Simulation summary

the study of a defect in DD-RSH-CAM (on r²SCAN+rVV10's structures) gives a F interstitial (F(i)) in Al2SbAs (P-4m2) a DD-RSH-CAM acceptor ionisation energy of the defect, measured from the valence band edge of 0.50 eV and a min(ET − EV, EC − ET) for the deepest defect level in DD-RSH-CAM of 0.50 eV.

the study of a defect in DD-RSH-CAM (with r²SCAN+rVV10's lattice and size correction) predicts that an As vacancy defect (Vac(As)) in luzonite-type InGa3As4 has a DD-RSH-CAM acceptor ionisation energy of the defect, measured from the valence band edge of 0.86 eV, a DD-RSH-CAM energy separation between the deepest anion vacancy level and the nearer band edge of 0.28 eV and a DD-RSH-CAM donor transition level below the conduction band minimum of 0.28 eV.

the study of a defect in DD-RSH-CAM (with r²SCAN's lattice and size correction) gives a Se vacancy defect (Vac(Se)) in chalcopyrite AgAlSe2 a DD-RSH-CAM acceptor ionisation energy of the defect, measured from the valence band edge of 2.45 eV, a min(ET − EV, EC − ET) for the deepest defect level in DD-RSH-CAM of 1.24 eV and an EC − ED of the anion vacancy (DD-RSH-CAM) of 1.73 eV.

the study of a defect in DD-RSH-CAM (with r²SCAN+rVV10's lattice and size correction) predicts that interstitial H in monoclinic As2Se3 (P21/c) has a DD-RSH-CAM acceptor ionisation energy of the defect, measured from the valence band edge of 1.29 eV, a min(ET − EV, EC − ET) for the deepest defect level in DD-RSH-CAM of 0.96 eV, a depth of the hydrogen interstitial donor level below the conduction band edge, from DD-RSH-CAM of 0.96 eV and an E_f(H_i⁺) at the VBM (DD-RSH-CAM, relative to H2 gas) of 0.32 eV.